Formula	Symmetry	Method	Remark	Top optical phonon [cm⁻¹]
TaIr₈	I4/mmm	MACE-MPA-0 (machine-learned potential)	without LO-TO splitting	177